We ran SCAN+rVV10 on a neutral vacant Ba site in NaBa₄CuC₂O₁₀ (I-42m) (36-atom supercell) and found that its net μ_spin per cell is 2 Bohr magnetons and its maximum spin magnetic moment on a single atom is 0.487 Bohr magnetons. When InAl₂P₂As (I-4m2) is calculated with SevenNet-l3i5 (machine-learned potential), the GH is 35.30 GPa, the Hill Young's modulus EH is 90.56 GPa, the C11 is 123.8 GPa, the C12 is 30.43 GPa, the C13 is 52.96 GPa and the C33 is 104.6 GPa. We ran rev-vdW-DF2 on filled skutterudite SrPt₄Ge₁₂ and found that its D(E) averaged from about 0.4 eV below to about 0.4 eV above EF is 0.482 states/eV per atom. We ran DFT-HSE06 on the (111) surface of Sc2Rh6B (Fm-3m) (18.3 Å film) (remark: doubtful: it includes the strain energy of another functional's geometry) and found that its surface formation energy is 2.26 J m-2.